Simulation summary

Task: estimate the SevenNet-l3i5+D3(BJ) (machine-learned potential) result for trigonal HfAg2Cl6 (P-31m).
Answer: G_Hill 3.64 GPa, polycrystalline Young's modulus (Hill) 10.20 GPa, C11 32.98 GPa, C12 24.39 GPa, C13 7.69 GPa and C33 19.44 GPa

Task: estimate the DFT-PBEsol result for Hg5Se3Te2 (Imm2).
Answer: G_Hill 13.91 GPa, polycrystalline Young's modulus (Hill) 37.96 GPa, isotropic Poisson ratio (VRH) 0.364, polycrystalline longitudinal sound velocity 2.853 km s⁻¹, aggregate shear-wave velocity VS 1.318 km s⁻¹ and Debye temperature derived from elastic moduli 140.7 K

Q: What does PET-OMat-S (machine-learned potential) give for orthorhombic SnGaCo (Ima2)?
A: The G_Hill is 45.05 GPa, the polycrystalline Young's modulus (Hill) is 117.7 GPa, the max. Γ phonon freq. (computed cell) is 255.7 cm^-1, the isotropic Poisson ratio (VRH) is 0.306, the polycrystalline longitudinal sound velocity is 4.413 km s⁻¹ and the aggregate shear-wave velocity VS is 2.332 km s⁻¹.

Task: estimate the PET-MAD-S 1.6 (machine-learned potential) result for orthorhombic PbSn3Ir (Aem2).
Answer: G_Hill 30.72 GPa, polycrystalline Young's modulus (Hill) 77.82 GPa, max. Γ phonon freq. (computed cell) 151.4 cm^-1, enthalpy of mixing ΔH_mix from the P4/nbm end members IrSn4 and IrPb4 18.01 meV/atom, isotropic Poisson ratio (VRH) 0.267 and polycrystalline longitudinal sound velocity 3.051 km s⁻¹

Q: What does PET-MAD-S 1.6 (machine-learned potential) give for tetragonal Sn2ScZr5 (I4/mmm)?
A: The G_Hill is 38.34 GPa, the polycrystalline Young's modulus (Hill) is 100.1 GPa, the max. Γ phonon freq. (computed cell) is 225.6 cm^-1, the enthalpy of mixing ΔH_mix from the Pm-3m end members Sc3Sn and Zr3Sn is 8.919 meV/atom, the isotropic Poisson ratio (VRH) is 0.306 and the polycrystalline longitudinal sound velocity is 4.444 km s⁻¹.

Task: estimate the PET-OMAD-S (machine-learned potential) result for orthorhombic SnAuSb (Pbca).
Answer: G_Hill 21.25 GPa, polycrystalline Young's modulus (Hill) 58.35 GPa, isotropic Poisson ratio (VRH) 0.373, polycrystalline longitudinal sound velocity 3.272 km s⁻¹, aggregate shear-wave velocity VS 1.472 km s⁻¹ and Debye temperature derived from elastic moduli 169.7 K

Q: What does hybrid DFT (HSE06) give for cubic Mn4Be3Si3O12Se (P-43n) (remark: not the ground state)?
A: The G_Hill is 48.33 GPa, the polycrystalline Young's modulus (Hill) is 128.2 GPa, the C11 is 174.6 GPa, the C12 is 96.74 GPa, the C44 is 55.86 GPa and the max. atomic spin moment ms is 4.333 Bohr magnetons.

Task: estimate the PET-MAD-S 1.6 (machine-learned potential) result for AgRa2ReS6 (Fm-3m).
Answer: G_Hill 14.86 GPa, polycrystalline Young's modulus (Hill) 40.89 GPa, C11 70.95 GPa, C12 46.88 GPa, C44 17.11 GPa and max. Γ phonon freq. (computed cell) 398.5 cm^-1